Calculated properties

Formula & Space group & System & Functional & Remark & Result \\
\hline
(211) intermetallic W$_{3}$Mo surface & Fm$\bar{3}$m & - & DFT (r2SCAN) & - & surface energy 3.57 J/m² \\
titanium vanadium silicide (Ti$_{3}$V$_{2}$Si$_{3}$) & P6$_{3}$/mcm & (0001)-oriented surface & DFT (r2SCAN) & - & work function 3.68 eV \\
thallium titanium oxide (Tl$_{2}$Ti$_{4}$O$_{9}$) & C2/m & - & DD-r²SCANH with spin-orbit coupling & - & excess of the least direct gap over the band gap by DD-r2SCANH 0.12 eV \\
Ho3ScO6 & Ia-3 & - & DFT (r2SCAN) & 4f moments left out & magnetic moment 0.00 μB per atom \\
intermetallic TaMnCo$_{4}$ & F$\bar{4}$3m & - & OFR2 & - & largest atomic moment 3.37 μB; magnetisation 1.32 T; size of the spin polarisation at Fermi level 47 %; lead of parallel spins over the best other order 57 meV per magnetic atom \\
magnesium iron gallium oxide (MgFeGaO$_{4}$) & Imma & temperature: 300 & hybrid DFT (HSE06) & - & share of the heat-carrying phonons' scattering that is by four-phonon collisions at 300 K by the Boltzmann equation in HSE06 4.1 %; free path beyond which half of the heat is carried at 300 K by the Boltzmann equation in HSE06 150.2 nm \\
NiIrSi & F-43m & - & DFT (r2SCAN) & - & plasma energy in r2SCAN 6.88 eV; resistivity at 300 K of a square wire 8 nm wide in r2SCAN 14.6 μΩ cm; phonon-limited resistivity at 77 K by Ziman's formula in r2SCAN 0.69 μΩ cm; Drude lifetime of the electrons at 300 K in r2SCAN 24.0 fs; rise of the phonon-limited resistivity with temperature at 300 K in r2SCAN 0.372 % per K; ratio of the highest to the lowest resistivity by direction in r2SCAN 1.00 \\
Cd$_{5}$TeSe$_{4}$ & P3m1 & - & phonons at Γ and the response to a field (r²SCAN+rVV10) & - & static permittivity, as AMSET was given it 9.9; polar phonon's effective energy 24 meV \\
hafnium aluminum silicide (Hf$_{2}$AlSi) & Amm2 & - & DFT (r2SCAN) & - & volume 18.0 Å³ per atom \\
cesium telluride (Cs$_{2}$Te$_{5}$) & Cmcm & (010)-oriented surface & DFT (r2SCAN) & - & ionization energy 3.64 eV \\
palladium silver phosphide (Pd$_{5}$AgP) & P4/mmm & spin-orbit: if heavy & DFT (r2SCAN) & - & phonon-limited resistivity at 300 K along the best direction in r2SCAN, with any correction for spin-orbit coupling 9.10 μΩ cm; ratio of the highest to the lowest resistivity by direction in r2SCAN, with any correction for spin-orbit coupling 1.20; phonon-limited resistivity at 77 K by Ziman's formula in r2SCAN, with any correction for spin-orbit coupling 1.61 μΩ cm; rise of the phonon-limited resistivity with temperature at 300 K 0.362 % per K; Drude lifetime of the electrons at 300 K in r2SCAN, with any correction for spin-orbit coupling 20.5 fs; plasma energy in r2SCAN, with any correction for spin-orbit coupling 4.97 eV \\
Mn4GaAl5 & C2/m & - & DFT (r2SCAN) & - & magnetic moment 1.15 μB per atom \\